Relaxed structures from a DFT study of these cases:
- the sublimation Dy2(C7H11O4)6(s) → Dy2(C7H11O4)6(g) (C7H11O4 has SMILES CCOC(=O)C=C([O-])OCC); molecular crystal
- the sublimation 1/2 Dy2(C7H11O4)6(s) → DyC21H33O12(g) (C7H11O4 has SMILES CCOC(=O)C=C([O-])OCC); molecular crystal
- solid Dy2(C7H11O4)6 (C7H11O4 has SMILES CCOC(=O)C=C([O-])OCC); molecular crystal
- gaseous Dy2(C7H11O4)6 (C7H11O4 has SMILES CCOC(=O)C=C([O-])OCC)
- gaseous DyC21H33O12, the monomer of Dy2(C7H11O4)6 (C7H11O4 has SMILES CCOC(=O)C=C([O-])OCC)

They can include metastable forms, forms that only their symmetry keeps from distorting, and reference structures, such as a clean host or a free molecule. Many lattices were held, and may come from another functional.

The crystal (Dy2(C7H11O4)6), relaxed in rev-vdW-DF2 with the lattice free:
{"group": "P-1", "cell": {"a": 13.637, "b": 13.709, "c": 14.148, "alpha": 86.47, "beta": 86.15, "gamma": 80.93}, "sites": [["C", "2i", 0.0444, 0.1072, 0.9467], ["C", "2i", 0.0518, 0.0714, 0.2599], ["C", "2i", 0.0575, 0.3674, 0.879], ["C", "2i", 0.062, 0.8151, 0.8313], ["C", "2i", 0.0685, 0.962, 0.2878], ["C", "2i", 0.0722, 0.1884, 0.878], ["C", "2i", 0.0805, 0.6048, 0.562], ["C", "2i", 0.0996, 0.3744, 0.7875], ["C", "2i", 0.1148, 0.4673, 0.7436], ["C", "2i", 0.1186, 0.1866, 0.4733], ["C", "2i", 0.1275, 0.2392, 0.5628], ["C", "2i", 0.1542, 0.7959, 0.8723], ["C", "2i", 0.1574, 0.6799, 0.265], ["C", "2i", 0.1683, 0.5776, 0.3143], ["C", "2i", 0.1701, 0.908, 0.5423], ["C", "2i", 0.1752, 0.5537, 0.6052], ["C", "2i", 0.1834, 0.7086, 0.9277], ["C", "2i", 0.208, 0.4506, 0.2007], ["C", "2i", 0.2295, 0.8224, 0.5967], ["C", "2i", 0.2364, 0.1223, 0.6571], ["C", "2i", 0.2434, 0.0498, 0.7317], ["C", "2i", 0.2451, 0.9389, 0.0655], ["C", "2i", 0.2617, 0.33, 0.0804], ["C", "2i", 0.284, 0.3923, 0.1486], ["C", "2i", 0.3051, 0.923, 0.1523], ["C", "2i", 0.3069, 0.6163, 0.0248], ["C", "2i", 0.3219, 0.2142, 0.9625], ["C", "2i", 0.3363, 0.9981, 0.7557], ["C", "2i", 0.3484, 0.1127, 0.3091], ["C", "2i", 0.3502, 0.3042, 0.3843], ["C", "2i", 0.3511, 0.0174, 0.2734], ["C", "2i", 0.3565, 0.7558, 0.4813], ["C", "2i", 0.3784, 0.5214, 0.7721], ["C", "2i", 0.3785, 0.3865, 0.4381], ["C", "2i", 0.3894, 0.6796, 0.4192], ["C", "2i", 0.3942, 0.1236, 0.3914], ["C", "2i", 0.4007, 0.6326, 0.0687], ["C", "2i", 0.4034, 0.415, 0.7447], ["C", "2i", 0.4199, 0.1566, 0.9273], ["C", "2i", 0.4224, 0.8649, 0.8525], ["C", "2i", 0.436, 0.7776, 0.7896], ["C", "2i", 0.4766, 0.6779, 0.3603], ["Dy", "2i", 0.0158, 0.3911, 0.097], ["Dy", "2i", 0.4771, 0.1047, 0.5922], ["H", "2i", 0.0064, 0.9405, 0.334], ["H", "2i", 0.022, 0.6247, 0.6178], ["H", "2i", 0.0361, 0.1903, 0.8103], ["H", "2i", 0.0366, 0.8831, 0.0372], ["H", "2i", 0.0465, 0.1168, 0.3222], ["H", "2i", 0.0538, 0.5568, 0.5129], ["H", "2i", 0.0562, 0.144, 0.4822], ["H", "2i", 0.0584, 0.2887, 0.5824], ["H", "2i", 0.0681, 0.0347, 0.916], ["H", "2i", 0.0768, 0.9177, 0.2246], ["H", "2i", 0.0808, 0.1081, 0.0137], ["H", "2i", 0.0957, 0.6729, 0.522], ["H", "2i", 0.0971, 0.5489, 0.3217], ["H", "2i", 0.1047, 0.2408, 0.413], ["H", "2i", 0.1055, 0.7322, 0.3078], ["H", "2i", 0.1119, 0.8824, 0.5041], ["H", "2i", 0.1121, 0.0925, 0.2111], ["H", "2i", 0.1213, 0.3087, 0.7471], ["H", "2i", 0.1276, 0.6794, 0.1945], ["H", "2i", 0.1343, 0.9633, 0.5922], ["H", "2i", 0.1373, 0.9435, 0.3261], ["H", "2i", 0.1531, 0.1812, 0.8623], ["H", "2i", 0.1675, 0.971, 0.0838], ["H", "2i", 0.1762, 0.0307, 0.7693], ["H", "2i", 0.1823, 0.7867, 0.6501], ["H", "2i", 0.1872, 0.1357, 0.4556], ["H", "2i", 0.1893, 0.2824, 0.5562], ["H", "2i", 0.1978, 0.5785, 0.3846], ["H", "2i", 0.2019, 0.6011, 0.6546], ["H", "2i", 0.2035, 0.8513, 0.8629], ["H", "2i", 0.219, 0.9439, 0.4908], ["H", "2i", 0.2297, 0.7067, 0.2571], ["H", "2i", 0.2349, 0.5322, 0.5509], ["H", "2i", 0.2452, 0.8675, 0.0339], ["H", "2i", 0.2471, 0.6063, 0.0789], ["H", "2i", 0.2691, 0.3043, 0.3878], ["H", "2i", 0.2698, 0.1653, 0.9929], ["H", "2i", 0.275, 0.8728, 0.2067], ["H", "2i", 0.2764, 0.9882, 0.0112], ["H", "2i", 0.2854, 0.2621, 0.9053], ["H", "2i", 0.2899, 0.8468, 0.6325], ["H", "2i", 0.3057, 0.5329, 0.8122], ["H", "2i", 0.3111, 0.1766, 0.269], ["H", "2i", 0.3193, 0.5506, 0.9818], ["H", "2i", 0.3458, 0.3935, 0.7028], ["H", "2i", 0.3479, 0.4578, 0.4037], ["H", "2i", 0.3489, 0.6174, 0.4201], ["H", "2i", 0.3496, 0.3825, 0.5126], ["H", "2i", 0.3612, 0.3979, 0.1589], ["H", "2i", 0.3702, 0.7399, 0.7976], ["H", "2i", 0.3741, 0.5721, 0.7084], ["H", "2i", 0.3767, 0.3085, 0.3092], ["H", "2i", 0.3834, 0.8921, 0.1356], ["H", "2i", 0.3865, 0.6983, 0.1118], ["H", "2i", 0.4083, 0.1128, 0.8676], ["H", "2i", 0.4098, 0.8409, 0.9273], ["H", "2i", 0.4122, 0.3631, 0.8076], ["H", "2i", 0.4262, 0.5683, 0.1164], ["H", "2i", 0.4348, 0.5413, 0.8165], ["H", "2i", 0.4488, 0.8011, 0.7145], ["H", "2i", 0.4536, 0.1061, 0.984], ["H", "2i", 0.4599, 0.3822, 0.4369], ["H", "2i", 0.4607, 0.6423, 0.0144], ["H", "2i", 0.4724, 0.2071, 0.9018], ["H", "2i", 0.4865, 0.9051, 0.8445], ["H", "2i", 0.499, 0.2755, 0.1887], ["O", "2i", 0.0036, 0.2419, 0.1671], ["O", "2i", 0.0314, 0.4398, 0.9347], ["O", "2i", 0.0385, 0.2813, 0.9229], ["O", "2i", 0.042, 0.9064, 0.7861], ["O", "2i", 0.0911, 0.5511, 0.7776], ["O", "2i", 0.1149, 0.4535, 0.1961], ["O", "2i", 0.1348, 0.6378, 0.9476], ["O", "2i", 0.1411, 0.1686, 0.6437], ["O", "2i", 0.1604, 0.4604, 0.6551], ["O", "2i", 0.1757, 0.3198, 0.0573], ["O", "2i", 0.2416, 0.509, 0.2627], ["O", "2i", 0.2711, 0.7437, 0.5344], ["O", "2i", 0.2746, 0.7035, 0.9642], ["O", "2i", 0.3022, 0.0189, 0.1926], ["O", "2i", 0.3069, 0.1482, 0.6034], ["O", "2i", 0.3321, 0.9327, 0.832], ["O", "2i", 0.3427, 0.2766, 0.036], ["O", "2i", 0.3927, 0.9358, 0.3081], ["O", "2i", 0.3976, 0.2118, 0.4282], ["O", "2i", 0.398, 0.8302, 0.4936], ["O", "2i", 0.4205, 0.0078, 0.7155], ["O", "2i", 0.4397, 0.0527, 0.4448], ["O", "2i", 0.4677, 0.2554, 0.6504], ["O", "2i", 0.4971, 0.406, 0.6881]]}

A free molecule (42 C, 2 Dy, 66 H and 24 O atoms), relaxed in rev-vdW-DF2:
134
pbc="F F F"
H -3.802 0.881 4.15
H -2.64 -4.848 -2.442
H 3.714 -0.898 -4.233
H 2.712 4.7 2.6
H 2.431 -2.956 2.579
H -2.425 3 -2.622
H -0.627 -3.361 6.406
H -2.304 -2.795 6.638
H -0.944 -1.652 6.807
H -3.421 4.709 -0.067
H -2.32 3.509 0.665
H -3.198 4.675 1.704
H -7.049 -4.963 1.258
H -5.906 -6.179 0.627
H -6.86 -5.183 -0.502
H 2.235 -3.079 -4.982
H 1.673 -4.637 -4.317
H 0.699 -3.794 -5.552
H 0.577 3.396 -6.448
H 2.239 2.801 -6.712
H 0.857 1.68 -6.846
H 3.411 -4.678 0.035
H 2.296 -3.489 -0.69
H 3.154 -4.666 -1.732
H 7.14 4.944 -1.061
H 6.027 6.145 -0.352
H 6.945 5.045 0.71
H -2.228 2.948 5.008
H -1.604 4.528 4.462
H -0.662 3.552 5.621
H 6.828 0.632 1.887
H 6.529 -1.104 1.608
H 5.453 0.123 0.869
H -6.844 -0.549 -1.931
H -6.522 1.184 -1.659
H -5.46 -0.054 -0.918
H -0.862 -6.001 2.201
H -1.049 -5.24 0.594
H -1.858 -4.526 2.012
H 0.853 6.062 -2.138
H 1.858 4.588 -1.984
H 1.028 5.252 -0.553
H -0.413 -1.914 4.351
H -1.768 -3.062 4.179
H -5.385 3.603 1.042
H -4.489 2.422 0.03
H -5.633 -3.116 0.286
H -4.686 -4.107 1.418
H 1.258 -2.74 -2.699
H 0.278 -1.904 -3.919
H 0.382 1.969 -4.38
H 1.764 3.087 -4.245
H 5.354 -3.587 -1.124
H 4.476 -2.393 -0.111
H 5.667 3.073 -0.231
H 4.753 4.17 -1.291
H -1.271 2.752 2.696
H -0.333 1.775 3.843
H 4.651 0.807 3.15
H 5.737 -0.409 3.901
H -4.67 -0.754 -3.197
H -5.744 0.471 -3.951
H 0.379 -3.957 3.02
H 1.2 -4.683 1.6
H -0.364 4.034 -3.033
H -1.206 4.709 -1.6
O -2.314 -1.096 4.61
O -4.311 2.263 2.109
O -4.316 -4.467 -0.606
O -0.535 -3.688 -3.201
O 2.258 1.108 -4.676
O 4.26 -2.259 -2.187
O 4.384 4.393 0.752
O 0.565 3.571 3.269
O 4.163 -1.212 2.919
O -4.16 1.261 -2.975
O -1.856 -1.188 2.392
O -3.051 0.809 0.898
O -3.126 -2.646 0.023
O -0.841 -2.186 -1.539
O 1.871 1.24 -2.447
O 3.047 -0.777 -0.964
O 3.128 2.676 -0.026
O 0.815 2.184 1.5
O -2.938 -0.159 -1.707
O 2.939 0.196 1.642
C -2.481 -0.618 3.341
C -3.529 1.145 2.027
C -3.251 -3.631 -0.78
C -1.254 -3.221 -2.143
C 2.451 0.641 -3.407
C 3.494 -1.13 -2.1
C 3.285 3.589 0.853
C 1.267 3.154 2.179
C 3.062 -0.938 2.169
C -3.059 0.978 -2.227
C -3.335 0.489 3.25
C -2.401 -3.978 -1.836
C 3.279 -0.487 -3.326
C 2.444 3.886 1.931
C 2.157 -2.031 2.079
C -2.152 2.07 -2.131
O 0.102 -2.957 1.216
O -0.095 2.983 -1.256
O 0.566 -0.89 0.711
O -0.559 0.91 -0.783
C -1.316 -2.519 6.241
C -3.269 4.049 0.802
C -6.325 -5.177 0.458
C 1.345 -3.649 -4.674
C 1.255 2.543 -6.293
C 3.243 -4.029 -0.839
C 6.417 5.121 -0.252
C -1.317 3.503 4.739
C 6.042 -0.129 1.763
C -6.047 0.203 -1.811
C -0.948 -5.041 1.671
C 0.94 5.086 -1.637
C -1.395 -2.203 4.763
C -4.43 3.075 0.913
C -5.234 -4.128 0.462
C 0.622 -2.896 -3.582
C 1.36 2.234 -4.815
C 4.401 -3.057 -0.984
C 5.297 4.107 -0.335
C -0.629 2.806 3.587
C 5.162 -0.155 3
C -5.17 0.214 -3.05
C 0.274 -4.192 1.948
C -0.272 4.237 -1.953
C 0.983 -1.934 1.351
C -0.978 1.963 -1.406
Dy -1.722 -0.902 0.124
Dy 1.724 0.936 -0.183

A free molecule (21 C, 1 Dy, 33 H and 12 O atoms), relaxed in rev-vdW-DF2:
67
pbc="F F F"
H -4.059 1.465 -0.965
H 4.058 -0.796 -3.322
H -0.103 -0.648 4.372
H -2.923 -3.887 -2.683
H -4.119 -3.084 -1.629
H -2.367 -2.852 -1.341
H -1.337 3.597 3.572
H -1.387 2.014 2.756
H -2.909 2.832 3.22
H 5.3 2.838 -0.69
H 3.688 2.497 0.009
H 4.152 4.172 -0.395
H 0.128 -5.011 -3.11
H 0.046 -3.23 -3.066
H 0.914 -4.056 -4.397
H 2.965 3.878 2.649
H 1.567 3.585 3.718
H 1.536 3.015 2.021
H -4.477 -2.457 1.187
H -3.34 -1.087 1.114
H -4.232 -1.431 2.626
H -2.163 -1.628 -3.527
H -3.91 -1.883 -3.836
H -2.424 4.681 1.578
H -0.913 3.848 1.091
H 2.595 3.208 -2.135
H 4.202 3.58 -2.837
H 1.752 -4.061 -1.423
H 2.612 -4.917 -2.743
H 3.385 1.389 2.527
H 3.442 1.975 4.22
H -2.085 -3.26 1.363
H -3 -3.617 2.863
O -3.529 -0.557 -2.363
O -2.732 2.979 0.536
O 3.853 1.606 -2.605
O 2.784 -2.908 -2.828
O 1.791 0.898 3.787
O -1.664 -2.117 3.062
O -1.375 -0.395 -1.669
O -0.898 1.722 0.083
O 2.007 1.027 -1.419
O 1.467 -1.708 -1.425
O 1.456 0.379 1.603
O -0.628 -1.423 1.166
C -2.566 0.067 -1.634
C -2.145 1.931 -0.099
C 2.972 0.664 -2.176
C 2.439 -1.726 -2.254
C 1.113 0.218 2.823
C -0.714 -1.37 2.44
C -3.012 1.178 -0.904
C 3.227 -0.633 -2.642
C 0.083 -0.603 3.302
C -3.138 -2.968 -2.115
C -1.889 2.989 2.838
C 4.237 3.12 -0.71
C 0.687 -4.085 -3.321
C 2.173 3.157 2.905
C -3.728 -1.887 1.76
C -3.145 -1.775 -3.055
C -1.924 3.706 1.501
C 3.665 2.958 -2.108
C 1.965 -4.063 -2.502
C 2.799 1.843 3.339
C -2.617 -2.815 2.216
Dy 0.393 -0.077 -0.321
